DFT results

| Crystal | Symmetry | System | Method | Remark | Result |
|---|---|---|---|---|---|
| amorphous SiO$_{2}$ with 4.1×10¹⁴ OH/cm² | - | reaction [C2H3O2]* + Ru(C6H6)(chd) → [C2H3O2]Ru(C6H6)* + chd (Ru(C6H6)(chd) = (benzene)(1,3-cyclohexadiene)ruthenium) at a full inhibitor layer of acetic acid (bound by AcOH + OH* → C2H3O2* + H2O; 3.4 per nm²), less one molecule per cell,, 1.45 nm² cell | r2SCAN+rVV10 | not checked against measurements; one patch of a glass that a learned potential made; other bonds change too; the slab has a lower form | overall reaction energy, separated reactants to separated products 0.36 eV |
| amorphous InGaZnO4 of low density (4.75 g/cm³) | - | O atom (neighbours Ga at 1.78 Å (which has 4 O), Zn at 2.03 Å (4 O), In at 2.07 Å (4 O)), defect-free, quenched sample 3, 1 eV broadening, energy scale calibrated to ZnO's measured peak | LAK with a full core hole on r2SCAN geometries | such values missed their lab check; a learned potential made the glass | leading-edge position of the O K-edge XAS at σ$_{abs}$ = 0.25 Mb 531.73 eV; E$_{centroid}$ (O K-edge XAS, 528–548 eV) 538.60 eV; O K-edge XANES peak energy (peak 1 of 3) 533.5 eV; absorption peak position E$_{peak}$ at the O K edge (peak 2 of 3) 536.0 eV; oxygen K-edge NEXAFS peak position (3rd peak out of 3) 544.2 eV |
| vacuum-separated HfO$_{2}$ (011) slab containing 8 cation layers and constructed from the monoclinic structure (space group P21/c) | - | with 1 × (O replaced by NH) on each face per 37 Å² cell | r2SCAN on r2SCAN+rVV10 geometries | not checked against measurements; sensitive to the arrangement of H | abs(E$_{vac}$(top face) − E$_{vac}$(bottom face)) 0.01 eV |
| bare Rh(111) surface | - | O atom (bonded to H and C) of intact adsorbed EtCOOH, coverage 1.01 per nm² | r2SCAN ΔSCF on r2SCAN+rVV10 geometries | its lab check passed, but had no case like this | O 1s core-electron binding energy (CEBE) from E$_{F}$ on a scale anchored to one measured line 533.16 eV |
| a-Si$_{3}$N$_{4}$ with an areal density of 4.3 per nm² for NH$_{2}$ and 4.3 per nm² for NH | - | reaction N-H* + MoCl5 → N-MoCl4* + HCl at a full inhibitor layer of 2,2,6,6-tetramethyl-3,5-heptanedione (enol) (bound by Hthd + NH2* → C11H19O2* + NH3; 1.7 per nm²), less one molecule per cell,, 1.16 nm² cell | rev-vdW-DF2//r2SCAN+rVV10 | not checked against measurements; an unconfirmed saddle; its edge-sharing tetrahedra may be unusually reactive; one patch of a glass that a learned potential made; the reference layer relaxed to a lower form; the slab has a lower form | E$_{TS}$ relative to the separated reactants -0.84 eV; transition-state destabilization by the inhibitor (positive if raised), inhibited minus uninhibited surface at their respective best sites 0.00 eV |
| hydroxylated α-Al2O3(0001), with 15.3 bridging OH per nm² | - | surface O atom (bonded to Al, and to Si of the adsorbate; accepting an H bond from O; 0.3 Å above the adsorbate-free surface's top heavy atom) beside the adsorbed product of the step O-H* + SiCl4 → O-SiCl3* + HCl, coverage 0.73 per nm² | PBEsol ΔSCF on r2SCAN+rVV10 geometries | its lab check passed, but had no case like this; the product may have lower forms | O 1s core ionization energy (relative to the vacuum level of the surface with no adsorbate, calibrated using one experimental peak) 535.58 eV; binding energy offset of the oxygen 1s photoemission peak from the substrate's own peak 1.24 eV |
| gaseous InHCl | - | name: chlorohydridoindium | ωB97X-D3(BJ) | - | harmonic wavenumber of normal mode 1 of 3 in order of increasing frequency 352 cm-1; harmonic wavenumber of normal mode 2 of 3 in order of increasing frequency 434 cm-1; harmonic wavenumber of normal mode 3 of 3 in order of increasing frequency 1626 cm-1 |
| reaction between adsorbed cyclo[C(C(C)(CH$_{3}$))CCHC(CH$_{3}$)(O)CHCH] and adsorbed O that yields adsorbed cyclo[C(C(C)(CH$_{2}$))CCHC(CH$_{3}$)(O)CHCH] and OH on Ru(10$\bar{1}$1) | - | - | optB88-vdW//rev-vdW-DF2 | the same calculation in rev-vdW-DF2 missed its lab check | ΔE‡ from the separately adsorbed reactants 1.43 eV |
| gas-phase dissociative electron attachment e⁻ + TiCpH → TiCp⁻ + H | - | - | CCSD(T)//ωB97X-D3(BJ) | not checked against measurements; a ground state's spin is unsure | minimum energy thermochemically required for the reaction at 0 K 2.61 eV |
| gaseous TiCl4(PMe3) | - | name: tetrachloro(trimethylphosphine)titanium | binary-encounter-Bethe (BEB) theory on Hartree-Fock orbitals with an ωB97M-V threshold | not checked against measurements; Hartree-Fock's electronic state may differ from DFT's | total electron ionization (EI) cross-section maximum 26.5 Å²; electron impact energy at maximum σ$_{ion}$ 72 eV |
| HfO2 on Si(001) | - | Si atom (bonded to 2 O at 1.65 to 1.66 Å and 2 Si at 2.34 to 2.38 Å; 0.5 Å into the Si from the interface) in a stack | HSE06 ΔSCF | atoms' shifts narrowly missed their lab check; one small model of the interface; the frozen core made Si's shifts 12% too large in test molecules | silicon 2p binding energy minus its average over the interior of the Si layer 1.67 eV |
| diamond cubic Si | Fd-3m | Al on Si's site next to Au on Si's site, charge +1, spin 1/2, about Cs symmetry, nucleus: Si with 4 Si at 2.33 to 2.36 Å, 6.17 Å from the atom with the most spin, mean of 2 alike | PBEsol on HSE06 geometries | - | ∫(ρ↑ − ρ↓) dV over the atom's Voronoi cell 0.025 electrons |
| reaction HMe-amd* → Me-amd* + H* on Cu(111) | - | HMe-amd: N,N'-dimethylacetamidine, Me-amd: N,N'-dimethylacetamidinate | harmonic transition-state theory on r2SCAN+rVV10//rev-vdW-DF2 | the same calculation in rev-vdW-DF2 missed its lab check on barriers | decadic logarithm of the forward rate coefficient in s⁻¹ at 200 °C 6.6; decadic logarithm of the forward rate coefficient in s⁻¹ at 300 °C 7.7; decadic logarithm of the forward rate coefficient in s⁻¹ at 400 °C 8.4; log10 of the reverse rate constant in s⁻¹ at 300 °C, per site at unit coverages 5.3; log10 of the fraction of gas-phase collisions with the surface that lead to reaction at 300 °C -0.1 |
| B1 Ni1 Ta1 | Cmcm | r2SCAN structure, axes c < a < b | DFT-PBEsol | - | G/A (ballistic) across (111) 0.541 ×10¹⁵ S/m² |
| a-In–Ga–Zn–O with cation ratio In:Ga:Zn = 2:1:2 | - | O atom (bonded to 1 In, 1 Ga and 2 Zn; 3.39 Å from the defect) at an O vacancy holding two H (charge +2; as one H on metal and a hydroxyl; the missing O was bonded to 2 In, 1 Ga and 1 Zn; nearest metals Zn at 1.9 Å, In at 2.2 Å, Ga at 2.4 Å, In at 2.6 Å and Zn at 3.2 Å) | DFT (r2SCAN) | such values missed their lab check; a learned potential made the glass | C_Q(¹⁷O) 3.24 MHz; electric field gradient asymmetry parameter 0.60 |
| one F atom filling a monovacancy 1.5 Å beneath the W(100) surface | - | F relaxes off the site | r2SCAN+rVV10 on rescaled rev-vdW-DF2 geometries | the same calculation in rev-vdW-DF2 missed its lab check on pure metals; metastable, as a structure with a displaced host atom lies over 1 eV lower | reaction energy for substituting F for W, consuming HF(g) and yielding ½ H$_{2}$(g) and W(s) 4.52 eV; seg. energy (ref. like site at depth 4.6 Å, negative favors this site) -0.68 eV |
| gas-phase dissociation GeH3Et → GeH2Et + H | - | - | CCSD(T)//ωB97X-D3(BJ) | not checked against measurements | energy required to break the bond at T = 0 K 3.62 eV |
| MoO(CH$_{3}$)Cl$_{2}$* dissociation to Mo(CH$_{3}$)Cl$_{2}$* + O* at the (110) surface of molybdenum | - | - | rev-vdW-DF2 | this method puts whole depositions too far uphill; a bond is so stretched that an adsorbate may be little more than its pieces | reaction energy with each species adsorbed separately -0.36 eV |
| polar orthorhombic (Pca21) HfO2 with Sc on 18.8% of the cation sites and compensating vacancies on 4.69% of the O sites | - | stress-free, one quasi-random Hf26Sc6O61 cell, single domain, axis 1 the long one and 3 along the polarization as counted from fluorite | DFT-PBEsol | not checked against measurements; the polar phase is strongly distorted; a more distorted form of the stress-free polar phase is lower; functionals disagree widely | piezoelectric constant e$_{33}$ 0.54 C/m² |
| CH$_{2}$NH* on Si-terminated TaSi$_{2}$(10$\bar{1}$2) | - | - | optB88-vdW//rev-vdW-DF2 | the same calculation in rev-vdW-DF2 missed its lab check; the surface itself rearranges | adsorption energy, with more negative values meaning stronger binding -2.07 eV; formation energy E$_{f}$ with respect to gaseous CH$_{4}$, NH$_{3}$ and H$_{2}$ 0.28 eV |
| pair of neutral Cr and Tc atoms in vacuum | - | lowest electronic state found | scalar-relativistic r2SCAN | - | energy separation of the two lowest-lying electronic configurations found at an internuclear distance of 0.9 Å 0.46 eV; energy separation of the two lowest-lying electronic configurations found at an internuclear distance of 1 Å 0.41 eV; energy separation of the two lowest-lying electronic configurations found at an internuclear distance of 1.1 Å 0.25 eV; energy separation of the two lowest-lying electronic configurations found at an internuclear distance of 1.2 Å 0.09 eV; energy separation of the two lowest-lying electronic configurations found at an internuclear distance of 1.3 Å 0.04 eV; energy separation of the two lowest-lying electronic configurations found at an internuclear distance of 1.4 Å 0.01 eV |
| anatase TiO2 | I41/amd | Fe on Ti's site, charge +1, spin 3/2, about D2d symmetry, nucleus: Ti with 6 O at 1.91 to 2.01 Å, 3.8 Å from the atom with the most spin, mean of 4 alike | r2SCAN on HSE06 geometries | not checked against measurements; a lower, rearranged state exists | nuclear quadrupole coupling constant C$_{Q}$ of ⁴⁷Ti 16.2 MHz |
| gas-phase reaction cyclo[CH2CH2CH2CHCH] → CpH + H2 | - | - | r2SCAN-D4//PBE0-D3(BJ) | the same calculation in ωB97M-V missed its lab check on main-group barriers | ΔH‡ at 298 K for one step 215.7 kJ mol⁻¹ |
| gaseous Ga(NEtMe)3 | - | name: tris(ethylmethylamido)gallium | ωB97X-D3(BJ) | - | Hirshfeld charge of the gallium atom 0.54 e; Hirshfeld charge on each ethylmethylamido ligand -0.18 e |